Computed values

Formula  Space group  Case  Method  Remark  Result  lab value
PbS  I4/mmm  -  rev-vdW-DF2  -  heat of formation -0.67 eV per atom  PbS (Fm-3m): formation enthalpy = -100 kJ/mol (298 K)
CoScZn  Imma  biaxial ε∥ = -2%, (100) plane  DFT-r2SCAN  -  maximum distance from Co to its first-shell neighbors 3.005 Å; strain perpendicular to the (100) plane 2.151 %  -
NNa₃O₃Se  R3c  with the lattice vectors of Ag₃NO₃Se  DFT-HSE06  -  theoretical energy gap 3.98 eV  -
AlB2-type B₂Hf  -  +2% axial strain in the [0001] direction  DFT-r2SCAN  without LO-TO splitting  highest phonon wavenumber at q = 0 (without LO–TO splitting) 827 cm-1  -
Ag₉Al₅Ga  R3  -  r2SCAN+rVV10  -  heat of formation 0.03 eV per atom  -
WC-type TeZr  -  -1.2% axial strain in the [11-20] direction  DFT-PBEsol  -  electronic DOS in a window of about ±0.2 eV centered on the Fermi energy 0.152 states/eV per atom; avg. Fermi velocity vF 2.864 10⁵ m/s; energy difference ΔE with respect to the unstrained lattice 1.047 meV atom⁻¹; uniaxial stress (tension positive) -1.228 GPa  -
Nb4Se3S5  Cm  Cm order with 50% unlike pairs  HISS  -  theoretical energy gap 0.00 eV  -
C34H22S4  C2/m  -  rVV10  -  theoretical density 1.418 g/cc; mean distance to the closest neighbouring atom 1.198 Å; min. S–1NN distance 1.762 Å; maximum distance from S to its first-shell neighbors 1.766 Å  -
AlGa₃La₄O₁₂  P-1  -  DFT-HSE06  -  elastic-constant Debye temperature TD 539.1 K  -
C₄H₁₁NO₂S  Pmn2₁  [100], [001] shear strain component = +3.38%  rMGGAC  -  theoretical energy gap 7.31 eV  -
Al₄CoCu₄Ni  Cm  under 3 GPa  vdW-DF3-opt1  -  electronic DOS in a window of about ±0.2 eV centered on the Fermi energy 0.520 states/eV per atom  -
Cd₇MgSeTe₇  R3m  -  DFT-r2SCAN  -  theoretical density 5.406 g/cc; mean distance to the closest neighbouring atom 2.796 Å; cell parameter a 4.594 Å; lattice constant c 89.91 Å; average distance from the Mg site to its 4 nearest neighbors 2.797 Å  -